First-principles data

Compound & Space group & Method & Calculated electronic band gap [eV] \\
\hline
C2H4N2O4 & #2 & HSE06 hybrid DFT & 5.6 \\
Mg2OsH4 & #63 & HSE06 hybrid DFT & 2.3 \\
Sc5PtCu2 & #140 & r2SCAN meta-GGA & 0.0 \\
CsI2 & #139 & HSE06 hybrid DFT & 2.1 \\